{"formula": "AlCuTe2", "sg": "Pm", "xc": "LDA", "remark": "doubtful: it includes the strain energy of another functional's geometry", "ΔEf [eV/atom]": -0.3}
{"formula": "cubic Laves phase Ni2Zr", "xc": "r²SCAN", "ΔEf [eV/atom]": -0.4}